Calculated properties

AlInO3 (space group Cc)
functional: GGA-PBE
calculated band gap: 2.36 eV